Computed values

| compound | space group | functional | remark | energy of mixing from Cs2CdGeO4 and Cs2CdGeS4 in the I-4 structure [meV/atom] |
|---|---|---|---|---|
| Cs2CdGeS3O | P1 | DFT-LDA | doubtful: it includes the strain energy of another functional's geometry | 11.06 |